We ran harmonic transition-state theory on r2SCAN+rVV10//rev-vdW-DF2 on the reaction Ru(C2H5)Cp(CO)2* + H* → Ru(C2H5)(CO)2* + CpH* on Ru(0001) precovered with 7.5 H per nm² (1.59 nm² cell) (remark: the same calculation in rev-vdW-DF2 missed its lab check on clean surfaces' barriers; a lower path, on which other bonds change too, may exist; DFT didn't follow the whole path; may be too fast, as any rise to the separated fragments isn't counted) and found that its log10(kf/s⁻¹) at 200 °C, per site at unit coverages is -3.1, its log10(kf/s⁻¹) at 300 °C, per site at unit coverages is -0.2 and its log10(kf/s⁻¹) at 400 °C, per site at unit coverages is 1.9. When decomposition of adsorbed Zn(C2H5)2 to adsorbed Zn(C2H5) and adsorbed C2H5 on the Mo(110) surface is calculated with harmonic transition-state theory on optB88-vdW//rev-vdW-DF2 (remark: the same calculation in rev-vdW-DF2 missed its lab check on barriers; the saddle has no imaginary mode on a rigid slab; it probably has a faster way to split), the 200 °C forward rate constant, log10(k/s⁻¹) is 12.6, the 300 °C forward rate constant, log10(k/s⁻¹) is 12.6, the 400 °C forward rate constant, log10(k/s⁻¹) is 12.6, the common logarithm of the rate constant of the back reaction in s⁻¹ per site, at 300 °C and unit coverages is 6.2 and the log10 of the reactive sticking probability at 300 °C is 0.0.